perovskite CaTiO3 with 2 Ca replaced by Ba and 2 Ti by Zr in a supercell of 8 formula units, one SQS cell, zero stress, Cc symmetry | r2SCAN+rVV10 (remark: not checked against measurements) | mean zirconium–ligand distance 2.075 Å | shortest Zr–X bond (X = any bonded atom) 2.023 Å | CN_eff(Zr) 5.9 | maximum Zr displacement from the ideal position 0.12 Å | maximum O displacement from the ideal position 0.57 Å